Computed values

monoclinic HfO2, oxygen interstitial, total magnetic moment 1 μB for q = +1 and 0 μB for q = 0 | DD-r²SCAN (remark: one vibration describes it poorly; the host also self-traps holes; from an extrapolated curve; such barriers missed their lab check, and real ones can be far lower) | ΔEb for hole capture, q = 0 (classical, from potential energy curves along the configuration coordinate) 0.00 eV | Marcus hole-capture barrier, q = 0 0.01 eV